Simulation summary

Crystal  Method  Remark  Nearest-neighbor Ti distance at the saddle point of the minimum-barrier hop [Å]  Transition-state height above the clean surface's topmost atom, for the lowest-barrier hop [Å]  Absolute value of the Hirshfeld-projected spin moment on the adatom, easiest-hop TS [Bohr magnetons]
isolated Hf adatom on Ti(0001)  DFT (PBEsol)  the program warned about an electronic state  2.43  1.90  0.10